Calculated properties

Y<sub>2</sub>CoAl<sub>8</sub> (#123) by GGA-PBE -> DOS within ~0.4 eV of E<sub>F</sub> 0.328 states/eV per atom
Y<sub>3</sub>Al<sub>2</sub> (#136), -1.2% [001] uniaxial strain by DFT-LDA -> DOS within ~0.4 eV of E<sub>F</sub> 1.171 states/eV per atom, strain energy 0.949 meV/atom, longitudinal stress in uniaxial tension (+) or compression (−) -1.006 GPa
Mg<sub>14</sub>SnSb (#38), biaxial ε<sub>∥</sub> = -1.6%, (001) plane by GGA-PBEsol -> DOS within ~0.4 eV of E<sub>F</sub> 0.428 states/eV per atom, mean biaxial stress (tension positive) -1.505 GPa
VNb5N6 (P-6m2), +2% biaxial strain in the (11-20) plane, other dimensions held by GGA-PBE -> DOS within ~0.4 eV of E<sub>F</sub> 0.289 states/eV per atom, strain energy 18.30 meV/atom, mean biaxial stress (tension positive) 13.72 GPa
ordered CuS<sub>0.5</sub>Se<sub>0.5</sub> (#156), biaxial ε<sub>∥</sub> = -2.25%, (0001) plane by PW91 -> DOS within ~0.4 eV of E<sub>F</sub> 0.336 states/eV per atom, strain energy 9.651 meV/atom, mean biaxial stress (tension positive) -3.493 GPa
BaZrNi<sub>8</sub>Sn<sub>2</sub> (#65), -1.5% [100] uniaxial strain by GGA-PBE -> DOS within ~0.4 eV of E<sub>F</sub> 0.950 states/eV per atom, strain energy 1.475 meV/atom, longitudinal stress in uniaxial tension (+) or compression (−) -1.800 GPa
TiNiSi4 (P2/c), at 2.5 GPa by GGA-PBEsol -> DOS within ~0.4 eV of E<sub>F</sub> 0.345 states/eV per atom
Mo3SnTe8 (Pmm2) by GGA-PBE -> DOS within ~0.4 eV of E<sub>F</sub> 0.364 states/eV per atom
Ti2NbCo8Cu (Pmm2), +1% biaxial strain in the (001) plane by MS2 -> DOS within ~0.4 eV of E<sub>F</sub> 1.262 states/eV per atom
Pd<sub>3</sub>Rh<sub>3</sub>SbBi<sub>5</sub> (#8), +2.4% [010] uniaxial strain by DFT-LDA -> DOS within ~0.4 eV of E<sub>F</sub> 0.594 states/eV per atom
PtCoNi<sub>2</sub>Si<sub>8</sub> (#99) by PW91 -> DOS within ~0.4 eV of E<sub>F</sub> 0.217 states/eV per atom
Ti<sub>8</sub>CN<sub>3</sub> (#21), 12 GPa by r2SCAN+rVV10 -> DOS within ~0.4 eV of E<sub>F</sub> 0.440 states/eV per atom
HfZrN2 (P4/nmm) by GGA-PBE -> DOS within ~0.4 eV of E<sub>F</sub> 0.300 states/eV per atom
CrTi<sub>2</sub>TaC<sub>4</sub> (#65), uniaxial ε_[001] = +2%, ε<sub>⊥</sub> = 0 by GGA-PBE -> DOS within ~0.4 eV of E<sub>F</sub> 0.310 states/eV per atom, highest spin magnetic moment among all atomic sites 1.600 μB, strain energy 5.749 meV/atom, longitudinal stress in uniaxial tension (+) or compression (−) 9.920 GPa
CdBa<sub>2</sub>Ca<sub>2</sub>Pd<sub>3</sub>O<sub>8</sub> (#123) by GGA-PBE -> DOS within ~0.4 eV of E<sub>F</sub> 0.259 states/eV per atom
Ti8Si5Ge3 (Pm) by GGA-PBE -> DOS within ~0.4 eV of E<sub>F</sub> 0.571 states/eV per atom